{"formula": "Al₅Ru", "sg": "I4/mcm, no. 140", "xc": "DFT-r2SCAN", "ρab (phonon-limited, 300 K) [uOhm cm]": 52.38, "c-axis ρe-ph at room temperature [uOhm cm]": 50.58, "EPC constant λ": 0.596, "average distance an electron travels between collisions at room temperature [nm]": 3.795}
{"formula": "bcc W", "case": "+1% uniaxial strain parallel to [111]", "experimental value": "unstrained W (Im-3m): resistivity = 5.5 μΩ cm (293 K); unstrained W (bcc, Im-3m): electron–phonon coupling constant = 0.25; unstrained W (body-centered cubic, Im-3m): resistivity = 5.5 μΩ cm", "xc": "DFT-r2SCAN", "ρab (phonon-limited, 300 K) [uOhm cm]": 5.056, "c-axis ρe-ph at room temperature [uOhm cm]": 5.149, "EPC constant λ": 0.256, "average distance an electron travels between collisions at room temperature [nm]": 19.32}
{"formula": "Sr2ZnGa3Al4", "sg": "P-4m2", "case": "on the lattice of La2ZnGa3Al4", "xc": "DFT-PBEsol", "ρab (phonon-limited, 300 K) [uOhm cm]": 16.48, "c-axis ρe-ph at room temperature [uOhm cm]": 99.96, "EPC constant λ": 0.333, "average distance an electron travels between collisions at room temperature [nm]": 10.54}
{"formula": "Nb₅Sb₂Ti", "sg": "P4̄m2, no. 115", "xc": "DFT-PBEsol", "remark": "doubtful", "ρab (phonon-limited, 300 K) [uOhm cm]": 133.3, "c-axis ρe-ph at room temperature [uOhm cm]": 106.9, "EPC constant λ": 0.849, "average distance an electron travels between collisions at room temperature [nm]": 1.493}